Simulation summary

PBEsol+U run on LaYRhCu, (110) film, about 10 Å thick, with Sc for the outermost La finished: work function Φ = 3.21 eV
r2SCAN run on CoNi, (001)-oriented film, t_film ≈ 8 Å, surface ∥ parent {10-11}_hex, Fe replacing the outermost Co finished: work function Φ = 4.94 eV
r2SCAN run on ScPd2Cu (100) (I4/mmm), 10.1 Å thick film finished: work function Φ = 3.85 eV
rVV10 run on GeSeTe (P21/m), nanosheet, N = 2 layers finished: work function Φ = 4.81 eV